First-principles data

In0.125Al0.875As0.0625Sb0.9375/AlAsSb (Sb content 68.75%) interface on a (001) AlSb substrate by HSE06 with spin–orbit coupling => electron barrier from the first layer into the second -0.288 eV, hole barrier from the first layer into the second 0.0926 eV, computed first layer's gap 1.48 eV, computed second layer's gap 1.28 eV